First-principles data

Formula	Symmetry	Case	Theory	Result
GeSi2	P3m1	neutral Ge vacancy (next to 4 Ge), 36-atom cell	B3LYP	theoretical E_gap (HOMO-LUMO) 0.000 eV; net μ_spin per cell 0.001 Bohr magnetons; maximum atom-resolved spin moment 0.054 Bohr magnetons
Hg2ZnS2Se	P3m1	neutral Hg-on-Zn antisite (Hg(Zn)), periodic cell with 24 atoms	LAK	theoretical E_gap (HOMO-LUMO) 0.065 eV